CrSi2P2Cl2 (space group Cm) | r²SCAN | computed smallest direct gap: 0.91 eV
MoAl5B2C2 (space group P3m1) | r²SCAN | theoretical density: 3.75 g/cc | energy relative to the most stable decomposition products: 162 meV atom⁻¹ | energy of cohesion: 5.24 eV/atom | electronic density of states at the Fermi level N(E_F): 0.22 per eV per atom